Simulation summary

According to DFT-PBEsol, FeNi14Pt in Amm2 has a heat of formation of -0.01 eV/atom. At the DFT-PBEsol level, Al6K in Pm-3m shows a heat of formation of 0.40 eV/atom.